Computed values

[r²SCAN] V₂Rh₃Ir₃ (#38), (011) slab, top layer RhIr, then VRh: E_vac − E_F = 4.98 eV
[r²SCAN] Ca2O(SO4) (C2/m), (001) surface, ending in O over OS: E_surf = 0.24 J m-2
[HSE] Ag₂CdSnSe₂S₂ (#42), (112) slab, top layer Ag₂CdSnSe₂S₂, then Ag₂CdSnSe₂S₂, from the bulk band edges: electron affinity = 5.24 eV
[r²SCAN] Nb5Ge3 (I4/mcm), dilute Sn solute (remark: it replaces Ge): solution energy E_sol at solute saturation = 0.28 eV, ΔV = 6.9 Å³ per solute atom
[r²SCAN] AgCuIn2S4 (I-4), neutral Ag vacancy, Ag-rich: energy of formation with atoms fixed at their unrelaxed positions = 0.83 eV
[r2SCAN with HSE06 band edges] Zn₂Si₂AsP₃ (#5), As-site C (CAs), in the growth limit that most favours this defect: formation energy at the VBM for charge state +1 = 2.69 eV, formation energy at the VBM for charge state 0 = 2.60 eV, formation energy at the VBM for charge state -1 = 2.63 eV
[r²SCAN] InSiO3 (P-31m), (0001) surface, ending in In over 3 O: E_surf = 1.28 J m-2
[HSE] GaNbO4 (C2/m), (010) surface, ending in GaNbO4 over GaNbO4, from the bulk band edges: electron affinity = 3.08 eV
[r²SCAN] Si, divacancy (V2) (VSi–VSi) (remark: at or just beyond a band edge in HSE06): charge-state transition level (2+/1+) referenced to the VBM = -0.24 eV
[r2SCAN+rVV10 with HSE06 band edges] ZnIn₂TeSe₃ (#1), Zn vacancy (VZn), in the growth limit that most favours this defect: formation energy at the VBM for charge state -2 = 3.11 eV
[r²SCAN] Co2Ge (Pnma), dilute As solute (remark: it replaces Ge; with a chemical potential of -0.21 eV for the replaced atom): enthalpy of solution from the pure element = -0.18 eV
[r2SCAN+rVV10] C₉H₇BrCuN₃O₂ (#2), (103) slab, top layer 2 H (out of C₃H₂), then O (out of O₂NH), C₂NHBr (out of C₃N₂HBr), half a layer of C, CN (out of C₃N₂HBr), ONH (out of O₂NH), 3 C (out of C₃H₂) and CuH, from the bulk band edges: electron affinity = 3.72 eV
[HSE] monoclinic As₂Se₃ (#14), (021) slab, top layer 2 Se, then As, from the bulk band edges: ionization energy = 6.18 eV
[r²SCAN] TbPd₂Ge₂ (#139), Ge_Pd–Pd_Ge double antisite, charge: 0: E_f (close antisite pair) = 1.59 eV
[r²SCAN] V3O5F (Pmn21), (001) surface, ending in O over V: E_vac − E_F = 5.86 eV
[r²SCAN] Ni₅P₂ (#185), (101̄0) slab, top layer 2 Ni, then NiP₂: E_surf = 1.63 J m-2
[r2SCAN+rVV10 with HSE06 band edges] CdAl₄Sb₄S (#160), S-site N (NS), in the growth limit that most favours this defect: defect formation energy E^f for a mid-gap Fermi level = 2.91 eV
[r²SCAN] AgTiF₆ (#2), (101̄) slab, top layer half a layer of Ag, then F: mean in-plane tensile surface stress = -0.4 N/m
[r2SCAN with HSE06 band edges] Sr₃Al₂P₄ (#15), Al vacancy (VAl), in the growth limit that most favours this defect (remark: further charges may be stable): formation energy at the VBM for charge state +3 = 0.71 eV, formation energy at the VBM for charge state +2 = 1.32 eV, formation energy at the VBM for charge state +1 = 1.56 eV, formation energy at the VBM for charge state 0 = 2.79 eV, formation energy at the VBM for charge state -1 = 3.50 eV, formation energy at the VBM for charge state -3 = 5.22 eV
[r²SCAN] SrCuSeF (P4/nmm), neutral Se vacancy, Se-rich: formation energy E_f = 2.93 eV
[r2SCAN with HSE06 band edges] Bi₃In₅S₁₂ (#12), H interstitial defect (Hᵢ), in the growth limit that most favours this defect (remark: further charges may be stable): formation energy at the VBM for charge state +1 = -0.72 eV, formation energy at the VBM for charge state -1 = 3.45 eV
[HSE] InGa₂As₃ (#9), In-site Mg (MgIn): charge-state transition level (0/1-) referenced to the VBM = 0.02 eV, charge-state transition level (0/1-) under the CBM = 0.99 eV
[r²SCAN] AlTaO₄ (#12), neutral Ta vacancy (VTa), Ta-rich limit: energy of formation with atoms fixed at their unrelaxed positions = 19.55 eV, net moment change = 1 Bohr magnetons
[r2SCAN+rVV10] Er₆MnBi₂ (#189), (101̄0) slab, top layer Er, then Bi: E_surf = 1.08 J m-2
[r2SCAN with HSE06 band edges] Sr2ScGaS5 (Cmc21), Si on Ga's site: number of unpaired electrons per defect of charge +1 = 0.00, number of unpaired electrons per defect of charge 0 = 1
[r²SCAN] Ag₂Cr₂GeS₆ (#12), (001) slab, top layer half a layer of Ag, then 3 S: outward displacement of the outermost Ag atoms relative to the slab centre = -0.75 Å
[r²SCAN] Zr₆In₂N (#225), (100) slab, top layer Zr₄N, then Zr₂In₂: E_vac − E_F = 3.96 eV
[r2SCAN+rVV10] Zn2TeSe (Cm), (30-1) surface, ending in Zn3Te2Se2 over Zn, from the bulk band edges: electron affinity = 3.90 eV
[r²SCAN] AgAlS₀.₅Se₁.₅ (#122), random solid solution: enthalpy of mixing = 3.9 meV per atom, regular solution parameter Ω = 0.042 eV per shared site, calculated density = 4.72 g/cm³, (V − V_Vegard)/V_Vegard = -0.1 %
[r²SCAN] Ta₆S (#2), (001) slab, top layer TaS, then Ta: E_vac − E_F = 4.10 eV
[r²SCAN] V₅Te₄ (#12), (100) slab, top layer Te, then V: on-site magnetic moment μ of the outermost V atoms = 2.21 Bohr magnetons
[r²SCAN] Zr₀.₇₅Hf₀.₂₅Ge₂ (#63), random solid solution: V/N = 18.1 Å3/atom